First-principles data

| Compound | Space group | System | Functional | Remark | ΔH_f [eV/atom] | measured |
|---|---|---|---|---|---|---|
| Ga2InAs2Sb | Imm2, orthorhombic | - | HSE06 | doubtful: it includes the strain energy of another functional's geometry | -0.33 | - |
| Zn2Ag5Ba | Immm, orthorhombic | - | r2SCAN | - | -0.09 | - |
| Nb2PtTe6 | C2/m, monoclinic | - | r2SCAN+rVV10 | - | -0.47 | - |
| Ga2Mn2Y2B | C2/m, monoclinic | - | HSE06 | - | 0.16 | - |
| VPt3Zn2 | P4/mmm | - | LDA | doubtful: it includes the strain energy of another functional's geometry | -0.59 | - |
| AlY4Cl5 | C2/m, monoclinic | - | AM05 | doubtful: it includes the strain energy of another functional's geometry | -1.59 | - |
| In3Sr2 | Fdd2, orthorhombic | - | r2SCAN | - | -0.55 | - |
| InGa3Se3S | Pm | - | PET-OMat-S+D3(BJ) (machine-learned potential) | - | -0.55 | - |
| In5NP2As2 | Cm | - | SevenNet-l3i5 (machine-learned potential) | - | -0.10 | - |
| Ru4TiSiGe2 | Pmmm, orthorhombic | - | r2SCAN | - | -0.53 | - |
| ZnRh2Nb | I4/mmm, tetragonal | - | r2SCAN | - | -0.59 | - |
| BaSr3Se3Te | Pmmm | - | r2SCAN | - | -2.27 | - |
| Ba2SrIrO6 | C2/m | - | HSE06 | - | -2.10 | - |
| CoNi2Sn4 | C2/m | - | mBEEF | doubtful: it includes the strain energy of another functional's geometry | -0.19 | - |
| Hf4Se5S3 | Pm, monoclinic | - | HSE06+D3(BJ) | - | -1.65 | - |
| Mo2TlNdO8 | P4/nnc, tetragonal | - | r2SCAN | - | -2.37 | - |
| Pd6Mg2B | Fm-3m, cubic | - | RPA@r2SCAN | - | -0.61 | - |
| HfZrNbS6 | P312 | sheet, 1 layer | vdW-DF3-opt2 | doubtful: it includes the strain energy of another functional's geometry | -1.42 | - |
| PdNbGe | Pnma, orthorhombic | - | r2SCAN | - | -0.53 | - |
| CdMgRb2F6 | Fm-3m, cubic | - | SevenNet-l3i5 (machine-learned potential) | - | -2.90 | - |
| Ga2Ag2SeTe3 | C2, monoclinic | - | MS0 | - | -0.32 | - |
| GaIn4P5 | I-4m2, tetragonal | - | vdW-DF2 | doubtful: it includes the strain energy of another functional's geometry | -0.20 | - |
| TiZrSn2O6 | I4mm, tetragonal | - | MACE-MPA-0 (machine-learned potential) | doubtful: it relaxed to a cell whose proportions differ from the given one's by over 8% | -2.49 | - |
| wurtzite InSb | P6_3mc, hexagonal | - | HSE06 | - | -0.22 | InSb (zincblende, F-43m): formation enthalpy = -29.3 kJ/mol (298 K) |